First-principles data

Compound & Symmetry & Case & Functional & Remark & Result \\
\hline
Hg$_{2}$P$_{3}$Cl & C2/c, #15 & O on the Cl site & HSE06 & - & (+1/-1) level relative to the valence band maximum 1.31 eV; (+1/-1) level's depth below the conduction band minimum 0.43 eV \\
KScO2 & R-3m & N on O's site & r²SCAN with HSE06 band edges & - & emission FWHM at room temperature for electron capture in charge state 0 0.66 eV \\
monoclinic hafnium dioxide & - & complex of W on the Hf site and a Hf vacancy & HSE06 & W_Hf–v_Hf(+2) can rearrange into a lower defect; the host may rearrange around W_Hf–v_Hf(+2); a lower state of W_Hf–v_Hf(+2) may be missing; W_Hf–v_Hf can rearrange into a lower defect; shallow levels aren't counted & highest stable charge state q$_{max}$ 2 e \\
Ti$_{3}$Sn$_{2}$O$_{10}$(110) & Cmm2, #35 & top layer 5 O, then Ti$_{2}$Sn$_{3}$, from the bulk band edges & r²SCAN & - & E$_{vac}$ − E$_{CBM}$ 5.75 eV \\
InGa$_{3}$O$_{6}$ & Cm, #8 & H at an interstitial site & r²SCAN with HSE06 band edges & The perfect crystal gains by a distortion that a defect or a carrier set off in another calculation, so it is probably unstable at 0 K, and these numbers are for the undistorted form & (+1/0) level relative to the valence band maximum 3.33 eV; (+1/0) level's depth below the conduction band minimum 0.02 eV \\
ZrO2 & P42/nmc & neutral O vacancy, O-rich & r²SCAN & - & energy of formation with atoms fixed at their unrelaxed positions 6.42 eV; ΔM$_{net}$ 0.0 μB \\
Cs$_{2}$MgCl$_{4}$(001) & Pnma, #62 & top layer Cs, then 2 Cl & r²SCAN+rVV10 & - & specific surface energy 0.18 J m⁻² \\
TiTaC2 & R-3m & - & r²SCAN & - & volume per atom 10.7 A^3/atom \\
anhydrous chrome alum & P$\bar{3}$, #147 & neutral Cr vacancy, Cr-rich chemical potentials & r²SCAN+U & - & defect formation energy 10.55 eV \\
LaTaO4 & Cmc21 & Zr on La's site & r²SCAN with HSE06 band edges & further charges may be stable; The perfect crystal gains by a distortion that a defect or a carrier set off in another calculation, so it is probably unstable at 0 K, and these numbers are for the undistorted form & unpaired electron count at charge +1 0.00; unpaired electron count at charge 0 1 \\
SrNi4Sn2 & I4/mcm & neutral Sr vacancy, Sr-rich & r²SCAN & - & defect formation energy 2.73 eV \\
Ba$_{2}$BN$_{2}$F & Pnma, #62 & O on the F site & r²SCAN with HSE06 band edges & further charges may be stable & (0/-1) level relative to the valence band maximum 0.60 eV; (0/-1) level's depth below the conduction band minimum 3.09 eV \\
LiSi$_{2}$N$_{3}$ & Cmc2$_{1}$, #36 & Fe on the Li site & DD-RSH-CAM & - & (-1/-2) level relative to the valence band maximum 7.60 eV; (-1/-2) level's depth below the conduction band minimum 0.06 eV \\
NiCoAsO$_{6}$ & P$\bar{3}$1c, #163 & - & r²SCAN & - & E$_{f}$ -1.12 eV atom⁻¹ \\
FeSi$_{4}$As$_{4}$ & P1, #1 & As vacancy, 1a site at x = 0.16, y = 0.02, z = 0.31, growth conditions giving the lowest defect formation energy & r²SCAN with HSE06 band edges & further charges may be stable & ΔH$_{f}$ (E$_{F}$ = E$_{VBM}$ + E$_{g}$/2) 2.42 eV \\
BiInTe$_{2}$ & R3m, #160 & N on the Te site, 3a site at x = 0, y = 0, z = 0.41, growth conditions giving the lowest defect formation energy & r²SCAN+rVV10 with HSE06 band edges & The perfect crystal gains by a distortion that a defect or a carrier set off in another calculation, so it is probably unstable at 0 K, and these numbers are for the undistorted form & formation energy (charge 0, Fermi level at VBM) 2.07 eV; formation energy (charge -1, Fermi level at VBM) 2.07 eV \\
BeCN$_{2}$(310) & I$\bar{4}$2d, #122 & top layer Be, then N, from the bulk band edges & r²SCAN & - & valence band maximum below the vacuum level 7.29 eV \\
Zn2MnTa2O8 & C2/c & (010) surface, ending in 4 O over 2 O, from the bulk band edges & r²SCAN+U & - & E$_{vac}$ − E$_{CBM}$ 2.76 eV \\
MgSn$_{2}$O$_{3}$(001) & Pnma, #62 & top layer O, then MgSn and, on the other side, top layer O, then Sn & r²SCAN & - & mean surface energy γ 0.46 J m⁻²; average isotropic surface stress (positive = tensile) 0.3 N/m \\
Sc3GaO6 & R-3 & Sc vacancy, in the growth that favours it most & r²SCAN with HSE06 band edges & - & formation energy (charge +3, Fermi level at VBM) 3.23 eV; formation energy (charge +1, Fermi level at VBM) 4.47 eV; formation energy (charge 0, Fermi level at VBM) 5.71 eV; formation energy (charge -2, Fermi level at VBM) 9.06 eV; formation energy (charge -3, Fermi level at VBM) 11.16 eV \\
BaAg$_{2}$MgV$_{2}$O$_{8}$ & P$\bar{3}$, #147 & Ho on the Ag site & HSE06 & 4f levels left out & (+2/+1) level relative to the valence band maximum 2.90 eV; (+2/+1) level's depth below the conduction band minimum 1.52 eV \\
Sr$_{2}$Rh$_{3}$Ir(01$\bar{1}$2) & R$\bar{3}$m, #166 & top layer half a layer of RhIr, then Sr & r²SCAN & - & specific surface energy 1.39 J m⁻² \\
GeAs$_{2}$Te$_{4}$(0001) & R$\bar{3}$m, #166 & top layer Te, then As & r²SCAN+rVV10 & - & Δz of surface Te (positive away from the slab center) -0.02 Å \\
1T-hafnium(IV) sulfide & - & La on the Hf site, at the chemical potential limit most favorable to the defect & r²SCAN+rVV10 with HSE06 band edges & further charges may be stable & ΔH$_{f}$ (E$_{F}$ = E$_{VBM}$ + E$_{g}$/2) 1.81 eV \\